Within PW91, orthorhombic TiGeO₄ (space group Pmmm) (+1% uniaxial strain parallel to [100]) is found to have a mh* (harmonic average over directions) of 1.740 m_e.